Computed values

| compound | symmetry | case | functional | remark | formation energy from the elements [eV/atom] | experiment |
|---|---|---|---|---|---|---|
| NiAl2B2 | P4/mbm | - | r2SCAN meta-GGA | - | -0.2 | - |
| TiTa2WN4 | P3m1 | - | HSE06 hybrid DFT | - | -1.1 | - |
| Sc3In2AlN6 | P2/m | - | r2SCAN meta-GGA | - | -1.2 | - |
| In2HfSe3 | P21/m | - | r2SCAN+rVV10 | doubtful: it includes the strain energy of another functional's geometry | -0.9 | - |
| Hf2TaSe6 | C2/m | 2D form, 1L | r2SCAN+SOC | doubtful: it includes the strain energy of another functional's geometry | -1.3 | - |
| FrOsF6 | R-3 | - | r2SCAN meta-GGA | - | -2.4 | - |
| FrLuS2 | R-3m | - | r2SCAN meta-GGA | - | -2.1 | - |
| ZnSeF | C2 | - | HSE06 hybrid DFT | - | -1.4 | - |
| RbCdSbBr3Cl3 | P1 | - | PET-OMat-S (machine-learned potential) | - | -1.3 | - |
| Ga2AlB2P5 | Cm | - | MS1 | doubtful: it includes the strain energy of another functional's geometry | -0.4 | - |
| TiAuAl | P-6m2 | - | MS-B86bl | doubtful: it includes the strain energy of another functional's geometry | -0.6 | - |
| Pb2SnS2Se | P-3m1 | - | r2SCAN+rVV10 | doubtful: it includes the strain energy of another functional's geometry | -0.6 | - |
| PdAu2In | I-4m2 | - | HSE06 hybrid DFT | doubtful: it includes the strain energy of another functional's geometry | -0.4 | - |
| Cd2Ga8P8SeS | Pm | - | SevenNet-l3i5+D3(BJ) (machine-learned potential) | - | -0.4 | - |
| TiSnSe4 | C2/m | - | HSE06+D3(BJ) | doubtful: it includes the strain energy of another functional's geometry | -0.7 | - |
| Cs4Pb4I9Br3 | Pm | - | PET-MAD-S 1.6 (machine-learned potential) | - | -1.4 | - |
| Rb4Zn2PbSn | Amm2 | - | vdW-DF3-opt1 | doubtful: it includes the strain energy of another functional's geometry | -0.2 | - |
| ZrAuGa | F-43m | - | r2SCAN meta-GGA | - | -0.7 | - |
| zirconium pyrophosphate (ZrP2O7) | Pnnm | - | HSE06 hybrid DFT | - | -2.8 | - |
| MnNiSn | P63/mmc | - | PET-OMat-S (machine-learned potential) | - | -0.1 | - |
| KScS2 | R-3m | - | PET-OMAD-S+D3(BJ) (machine-learned potential) | - | -2.0 | - |
| Mg2Zn3S3O2 | P1 | - | r2SCAN meta-GGA | - | -1.6 | - |
| CsHSe | P21/m | - | mBEEF | doubtful: it includes the strain energy of another functional's geometry | -0.8 | CsHSe (Pm-3m): formation enthalpy -36.7 kcal/mol (298 K) |
| La2AgAs | Cmcm | - | r2SCAN meta-GGA | - | -1.0 | - |